Calculated properties

We ran rev-vdW-DF2 on an isolated sheet of TaSnS4 (space group C2/m, no. 12) (thickness 1 layer) and found that its density of electronic states g(E) within roughly 0.2 eV on either side of the Fermi level is 0.411 states/eV per atom.
When a neutral Cs vacancy (4-fold site) in Cs4NiAs2 (space group R-3m) (28-atom cell) is calculated with r2SCAN, the theoretical widest gap in the density of states around EF is 0.666 eV and the theoretical energy separation between the highest filled and lowest empty states is 0.000 eV.